Simulation summary

Calculations on Cs2NaYbCl6 in Fm-3m, No. 225 with r2SCAN+rVV10 shifted to the HSE06 gap yield a static index of refraction (electronic only) of 1.62, an optical dielectric constant of 2.64, a refractive index at a wavelength of 589 nm of 1.64, a ν_d of 42, a lowest photon energy with direct absorption coefficient α_dir ≥ 1 μm⁻¹ of 3.73 eV and a calculated blueshift of the absorption onset from the bandgap of 0.03 eV.